DFT results

[PBE] cubic disodium sulfide, (110) facet, 9.3 Å film: average distance from each atom to its closest neighbor = 2.773 Å, height difference between the highest and lowest nuclei in the film = 6.829 Å, minimum interatomic distance = 2.761 Å
[PBE] orthorhombic ordered Hf0.5Zr0.5Ge (space group Pmmn, #59), (100) facet, 7.9 Å film: average distance from each atom to its closest neighbor = 2.728 Å, height difference between the highest and lowest nuclei in the film = 6.250 Å, minimum interatomic distance = 2.698 Å
[PBE] γ-MoC (space group P-6m2), (11-20) surface, 4.4 Å film: average distance from each atom to its closest neighbor = 2.075 Å, height difference between the highest and lowest nuclei in the film = 2.687 Å, minimum interatomic distance = 2.035 Å
[LDA] monoclinic Si4CGe3 (space group Cm, #8), (010) facet, 9.2 Å film: average distance from each atom to its closest neighbor = 2.113 Å, height difference between the highest and lowest nuclei in the film = 8.488 Å, minimum interatomic distance = 1.784 Å
[PBEsol] orthorhombic Cs2CuNbSe4 (space group Fddd, #70), (100) facet, 5.7 Å film: average distance from each atom to its closest neighbor = 2.656 Å, height difference between the highest and lowest nuclei in the film = 6.400 Å, minimum interatomic distance = 2.275 Å
[PBE] trigonal Li2FCl (space group P3m1, #156), (11-20) facet, 7.1 Å film: average distance from each atom to its closest neighbor = 1.941 Å, height difference between the highest and lowest nuclei in the film = 6.114 Å, minimum interatomic distance = 1.774 Å
[PBE] orthorhombic hafnium dioxide (space group Pca21, #29), (100) facet, 10.5 Å film: average distance from each atom to its closest neighbor = 2.018 Å, height difference between the highest and lowest nuclei in the film = 10.28 Å, minimum interatomic distance = 1.973 Å
[PBE] T′-phase neodymium copper oxide, (100) facet, 3.9 Å film: average distance from each atom to its closest neighbor = 2.095 Å, height difference between the highest and lowest nuclei in the film = 2.131 Å, minimum interatomic distance = 1.978 Å
[PBEsol] NiFe, (101) film, about 10 Å thick ({111} on the underlying cubic axes), with Mn for the outermost Fe: average distance from each atom to its closest neighbor = 2.442 Å, height difference Δz between the highest and lowest atoms = 8.310 Å, substituent–host nearest-neighbor distance in the film = 2.482 Å
[PBEsol] rhombohedral LiVOS (space group R3m, #160), (11-20) facet, 5.9 Å film (remark: doubtful: the cells may differ in a second way, such as a distortion that only some of them made, so their differences needn't come from the stated change): average distance from each atom to its closest neighbor = 1.954 Å, height difference between the highest and lowest nuclei in the film = 5.698 Å, minimum interatomic distance = 1.782 Å
[r²SCAN] vacancy-ordered double perovskite cesium hexaiodoplatinate, (111) facet, 19.5 Å film: average distance from each atom to its closest neighbor = 2.999 Å, height difference between the highest and lowest nuclei in the film = 16.51 Å, minimum interatomic distance = 2.698 Å
[PBEsol] trigonal carborundum (space group P3m1, #156), (11-20) facet, 4.6 Å film: average distance from each atom to its closest neighbor = 1.684 Å, height difference between the highest and lowest nuclei in the film = 3.139 Å, minimum interatomic distance = 1.382 Å
[PBE] YTaGa6 (space group I4mm), (100) surface, 8.0 Å film: average distance from each atom to its closest neighbor = 2.768 Å, height difference between the highest and lowest nuclei in the film = 7.607 Å, minimum interatomic distance = 2.654 Å
[PBEsol] VMoGe4 (space group P21/m), (100) surface, 18.9 Å film: average distance from each atom to its closest neighbor = 2.552 Å, height difference between the highest and lowest nuclei in the film = 17.88 Å, minimum interatomic distance = 2.491 Å
[PBEsol] trirutile magnesium ditantalate, (001) facet, 13.8 Å film: average distance from each atom to its closest neighbor = 1.928 Å, height difference between the highest and lowest nuclei in the film = 13.10 Å, minimum interatomic distance = 1.850 Å
[PBEsol] monoclinic magnesium metavanadate (space group C2/m, #12), (110) facet, 9.8 Å film: average distance from each atom to its closest neighbor = 1.720 Å, height difference between the highest and lowest nuclei in the film = 8.432 Å, minimum interatomic distance = 1.634 Å